Computed values

compound, space group, case, theory, remark, adsorption energy of S by RPBE [eV]
orthorhombic Ag₃Po₂, Pmma, "(001) face, slab: large", RPBE, -, 0.82
trigonal In₅Hg₃AuAg₁₅, P-3m1, (0001) face, RPBE, relaxed again to a volume 9% larger than its try's, 0.51
hexagonal CuSb, P6₃/mmc, (11-22) face, RPBE, -, -0.17
γ-In₄Ag₉, -, (110) face, RPBE, relaxed again to a volume 8% larger than its try's, -0.64
Ag, Fm-3m, (111) surface, RPBE, -, -0.17
orthorhombic Sn₃NiCo, Pnma, (100) face, RPBE, -, -0.90
rhombohedral Bi₂Hf₂N, R-3m, (0001) face, RPBE, -, 1.44
trigonal Ag₂Pt, P-3m1, slab: large, RPBE, −1.20 eV on another face, -0.13
tetragonal HgAg, P4/nmm, "(001) face, slab: large", RPBE, relaxed again to a c axis 7% longer than its try's, 0.55
β-brass (ZnCu), -, (110) face, RPBE, relaxed again to a volume 9% larger than its try's, -1.02